Calculated properties

crystal  symmetry  system  functional  remark  result
MoSi2  I4/mmm  Sc on Mo's site  RPBE on r2SCAN geometries  not checked against measurements; may not be converged with the cell's size  solution energy of Sc relative to bulk Sc and bulk Mo 1.66 eV
the reaction IrH(PF3)4* → IrH(PF3)3* + PF3* on Ir(111) precovered with 5.6 CO per nm²  -  1.61 nm² cell  harmonic transition-state theory on rev-vdW-DF2  this method missed its lab check on clean surfaces' barriers; no saddle was found on the path  base-10 logarithm of the per-site reverse rate constant in s⁻¹ at 300 °C and unit coverages -17.8; base-10 logarithm of the reaction probability per incident gas molecule at 300 °C, if not blocked by the layer -8.5